{"formula": "Ti4PdN2", "sg": "Cmcm", "xc": "r²SCAN", "calculated band gap [eV]": 0.0}
{"formula": "C6H20CuNiO16", "sg": "P-1", "xc": "HSE", "calculated band gap [eV]": 4.6}
{"formula": "K3CrBr6", "sg": "P21/c", "xc": "HSE", "calculated band gap [eV]": 3.3}
{"formula": "Rb3NaZn2F8", "sg": "P-3m1", "xc": "HSE", "calculated band gap [eV]": 7.2}